Simulation summary

C6H22F4N2Sn in P-1 was studied in rVV10, where its wavenumber of the lowest-lying optical phonon at the Brillouin zone centre (negative if imaginary) equals 56.77 1/cm.